Calculated properties

CH3CO⁻ + OH channel of dissociative attachment to AcOH in the gas phase, parent molecule: acetic acid / PBE0-D3(BJ)//ωB97X-D3(BJ) (remark: not checked against measurements) / thermochemical threshold energy at 0 K 4.35 eV
Si–C bond scission in SiF3-CH3, a molecular model of low-k organosilicate glass, via acidic hydrolysis with H3O⁺ in water, microsolvated by 4 extra waters, 1 mol/L etchant, associative route, not the most favorable path found / ωB97M-V/SMD//B3LYP-D4 (remark: this method missed its lab check; probably too high, as the hydronium must stay beside the bond) / Gibbs energy barrier at 25 °C (largest rise from the reactants or any minimum reached first) 174.9 kJ/mol
the reaction Ir(EtCp)* → Ir* + (EtCp)* on Ir(111) / RPBE//rev-vdW-DF2 (remark: the saddle has no imaginary mode on a rigid slab; DFT didn't follow the whole path) / activation barrier from the adsorbed reactant 2.63 eV
Ru4 cluster adsorbed on monolayer MoS2, lowest-lying isomer found, unreacted with the support / rev-vdW-DF2 (remark: the same calculation in r2SCAN+rVV10 missed its lab check) / binding energy per atom against isolated adatoms (positive if bound) 1.27 eV / energy to detach one atom as an isolated adatom 1.98 eV / energy per atom relative to the bulk metal 2.70 eV / binding energy per atom against free atoms (positive if bound) 4.46 eV